{"formula": "MgPb4SSe4", "sg": "I4/m, no. 87", "xc": "hybrid DFT (HSE06)", "remark": "doubtful: the k-points may have missed a band edge, or a crossing of bands", "calculated minimum vertical band gap [eV]": 1.509}
{"formula": "C20H28S4", "sg": "P-1, no. 2", "xc": "DD-PBE0", "calculated minimum vertical band gap [eV]": 3.664}